Calculated properties

InGaTe3 (space group P21/c), (001) surface, 5.5 Å film by hybrid DFT (HSE06) -> calculated smallest direct gap 2.342 eV
YLuS3 (space group Cmcm), (110) surface, 10.7 Å film by mBEEF -> calculated smallest direct gap 1.815 eV
LiBC (space group P63/mmc), (11-20) surface, 4.1 Å film by vdW-DF-cx -> calculated smallest direct gap 0.660 eV
MgCuP (space group P6$_3$mc), (10$\bar{1}$0) facet, 10.2 Å thick film by hybrid DFT (HSE06) -> calculated smallest direct gap 0.809 eV
NaGeBiTe3 (space group P3m1), (11-20) surface, 4.3 Å film by hybrid DFT (HSE06) -> calculated smallest direct gap 1.971 eV
Mg$_2$CdZn$_2$Se$_5$ (space group R3m) by HISS -> calculated smallest direct gap 2.568 eV
ZrSn$_2$SSe$_5$ (space group Cm) by HSE12s -> calculated smallest direct gap 1.302 eV
Li3CuCl4 (space group R3m), (11-20) surface, 5.7 Å film by HLE16 -> calculated smallest direct gap 4.452 eV
AgBiF$_4$ (space group I4$_1$md), (100) facet, 11.5 Å thick film by DFT-PBEsol -> calculated smallest direct gap 2.132 eV
lead(IV) oxide (space group C2/m), (110) facet, 8.8 Å thick film by TM -> calculated smallest direct gap 0.479 eV
CsAlSe$_2$ (space group Ama2) by DFT (r2SCAN) -> calculated smallest direct gap 3.326 eV
CaAuSb (space group P6$_3$mc), (10$\bar{1}$0) facet, 12.1 Å thick film by hybrid DFT (HSE06) -> calculated smallest direct gap 0.550 eV
In2PbF4 (space group I4/mmm), sheet, 1 layer by r2SCAN+rVV10 -> calculated smallest direct gap 3.314 eV
HgZnSeTe (space group P3m1), (11$\bar{2}$0) facet, 8.6 Å thick film by DFT-PBEsol -> calculated smallest direct gap 1.114 eV
bismuth oxyselenide (space group C2/c), (001) facet, 11.5 Å thick film by HISS -> calculated smallest direct gap 2.936 eV
Y$_2$ScAlO$_6$ (space group P2$_1$/c) by hybrid DFT (HSE06) -> calculated smallest direct gap 6.503 eV
Pb$_4$SSe$_2$Te (space group R3m), (11$\bar{2}$0) facet, 4.3 Å thick film by HSE03 -> calculated smallest direct gap 2.011 eV
barium zinc oxide (space group Pnma), (100) facet, 14.9 Å thick film by DFT-PBEsol -> calculated smallest direct gap 1.487 eV
RbScGeCl6 (space group P312), (11-20) surface, 13.3 Å film by DFT (r2SCAN) -> calculated smallest direct gap 3.517 eV
Ga$_3$PAs$_2$ (space group C2), (100) facet, 5.9 Å thick film by DFT (LDA) -> calculated smallest direct gap 0.258 eV
corundum-type indium sulphide, (11$\bar{2}$0) facet, 6.6 Å thick film by hybrid DFT (HSE06) -> calculated smallest direct gap 1.850 eV; vs measured: bulk In2S3 (β, I41/amd): smallest direct gap = 2.0 eV (300 K, optical)
Zn$_2$SnSiAs$_4$ (space group I$\bar{4}$2m) by r2SCAN+D3(BJ) -> calculated smallest direct gap 0.468 eV
KAgSe (space group P4/nmm), (100) surface, 13.3 Å film by HSEsol -> calculated smallest direct gap 1.348 eV
PdSnS$_4$ (space group P2/m), 2D sheet, 1L by HSE12s -> calculated smallest direct gap 1.863 eV
CdHg$_4$Se$_4$Te (space group I$\bar{4}$m2), (100) facet, 4.4 Å thick film by SCAN+rVV10 -> calculated smallest direct gap 1.163 eV
NaBC (space group P6$_3$/mmc), (11$\bar{2}$0) facet, 5.6 Å thick film by r2SCAN+D3(BJ)-ATM -> calculated smallest direct gap 1.215 eV
silver aluminum oxide (space group I$\bar{4}$2d), (110) facet, 5.2 Å thick film by DFT (r2SCAN) -> calculated smallest direct gap 1.968 eV
In3AlSb4 (space group P3m1), (11-20) surface, 11.3 Å film by HSE03 -> calculated smallest direct gap 1.347 eV
α-Zr$_2$N$_2$S, (11$\bar{2}$0) facet, 7.2 Å thick film by DFT (r2SCAN) -> calculated smallest direct gap 1.236 eV
LuHOSe (space group P2$_1$/m), (100) facet, 5.1 Å thick film by hybrid DFT (HSE06) -> calculated smallest direct gap 3.506 eV
cesium monouranate (space group I4/mmm) by hybrid DFT (HSE06) -> calculated smallest direct gap 3.885 eV
YWN$_3$ (space group C2/m), (010) facet, 3.6 Å thick film by r2SCAN+SOC -> calculated smallest direct gap 1.197 eV